crystal; method; remark; log10 of the forward rate constant in s⁻¹ (200 °C); log10 of the forward rate constant in s⁻¹ (300 °C); log10 of the forward rate constant in s⁻¹ (400 °C); log10 of the backward rate constant in s⁻¹ (300 °C, per site at unit coverages)
decomposition of chemisorbed or physisorbed HfCl3 to surface-bound HfCl2 and Cl on Hf/N-terminated HfN(100); harmonic transition-state theory on rev-vdW-DF2; "this method missed its lab check on barriers; the program warned about an electronic state"; 8.5; 9.2; 9.7; 7.8